* Al$_2$AuCa(001) slab (Cmcm), 3.5 Å film: DFT-r2SCAN average nearest-neighbour interatomic distance 2.665 Å, slab thickness d between the centres of the outermost atoms 2.570 Å, smallest interatomic separation 2.570 Å
* Pd$_4$Si, film with its surfaces parallel to the (101) planes, about 9 Å thick, with Ag for the outermost Pd: DFT-r2SCAN work function φ 4.40 eV
* Ir$_2$NiZr (P4/mmm): DFT-r2SCAN length of lattice vector a 3.930 Å, unit-cell parameter c 3.810 Å
* BaAu2P4 (Fddd): DFT (LDA) theoretical HOMO-LUMO gap 0.095 eV
* CoFeNiPt(11-20) slab (R3m), 7.8 Å film: DFT-PBEsol net spin moment 1.39 μB per atom
* B3 AlSb, $\mathrm{Au_{Al}}$ defect, 1 in 27: AM05 (remark: doubtful: the moment doesn't fit the electron count, so bands are partly filled on this k-mesh) total spin magnetic moment of the cell 0.748 Bohr magnetons, largest local magnetic moment (spin contribution) 0.082 Bohr magnetons
* Mo$_2$S$_8$TaTi (P-6m2), neutral $\mathrm{V_{Mo}}$ defect, 36-atom cell, from the pure elements: DFT-HSE06 (remark: doubtful: it includes the strain energy of another functional's geometry) ΔE$_f$ 6.41 eV
* CuGa$_2$Ti$_6$ (P-62m), neutral $\mathrm{V_{Ga}}$ defect, 27-atom cell: r2SCAN+D3(BJ)-ATM D(E) averaged from about 0.4 eV below to about 0.4 eV above E$_F$ 1.280 states/eV per atom
* BaFO$_4$Ru (C2/m), neutral $\mathrm{V_{F}}$ defect, 28-atom cell: HISS (remark: doubtful: the cells may be in different spin or electronic states, so their differences needn't come from the stated change) theoretical maximum gap around the Fermi energy 0.912 eV, theoretical HOMO-LUMO gap 0.000 eV, largest local magnetic moment (spin contribution) 0.803 Bohr magnetons
* Al$_4$Ir$_2$NiRu(110) slab (P4mm), 8.4 Å film: r2SCAN+rVV10 surface formation energy 2.48 J m-2
* CuF$_{12}$V$_2$, 2D slab: r2SCAN+rVV10 largest local magnetic moment (spin contribution) 0.799 Bohr magnetons
* ZnAl2O4 spinel (Fd-3m), Te substituting for Zn, 1 in 8: DFT-HSE06 length of lattice vector a 8.164 Å, average bond length at the dopant site (4 nearest neighbors) 2.218 Å, relative change in mean atomic volume 3.114 %
* Au$_3$TiZn$_3$(10-11) slab (R-3), 11.0 Å film: DFT-PBEsol net spin moment 0.00 μB per atom
* MnAsS4 (C2/m), sheet, 1 layer: r2SCAN+rVV10 work function φ 5.70 eV
* Cd₂EuSb₂(0001) surface (P-3m1), 14.9 Å film: MS-B86bl (remark: doubtful) D(E) averaged from about 0.2 eV below to about 0.2 eV above E$_F$ 0.598 states/eV per atom
* NiWP2 (P63/mmc), (10-10) surface, 5.7 Å film: DFT-HSE06 D(E) averaged from about 0.2 eV below to about 0.2 eV above E$_F$ 0.435 states/eV per atom
* BPd$_4$Pt$_2$ (Fddd), neutral $\mathrm{V_{B}}$ defect, 28-atom cell: r2SCAN+SOC D(E) averaged from about 0.4 eV below to about 0.4 eV above E$_F$ 1.044 states/eV per atom
* HfInPd$_6$ (P4/mmm), neutral $\mathrm{Pd_{Hf}}$ defect, 32-atom cell: SOGGA D(E) averaged from about 0.4 eV below to about 0.4 eV above E$_F$ 0.711 states/eV per atom
* Zr4GaAl (P4/mcc), Pb substituting for Ga, 1 in 4: DFT (LDA) D(E) averaged from about 0.4 eV below to about 0.4 eV above E$_F$ 1.113 states/eV per atom
* Rb2LiRhBr6 (P-3m1), (11-20) surface, 10.9 Å film: DFT-PBEsol valence band maximum below the vacuum level 5.59 eV
* AlICl6 (P21), Br substituting for I, 1 in 6: r2SCAN+D3(BJ) substitutional energy 1.21 eV
* CsO$_8$RbSe$_2$Sr (R3m): DFT-HSE06 volume per atom 17.6 Å3/atom
* Al$_5$CoY (P4/mmm), $\mathrm{Cd_{Al}}$ defect (12-fold site), 1 in 20: DFT-PBEsol (remark: doubtful: the k-mesh, or the interpolation on it, may be too coarse) D(E) averaged from about 0.4 eV below to about 0.4 eV above E$_F$ 0.300 states/eV per atom
* ordered In$_{0.6}$Ga$_{0.4}$Te (C2/m), $\mathrm{Fe_{Ga}}$ defect, 1 in 6: DFT-PBEsol substitutional energy 0.86 eV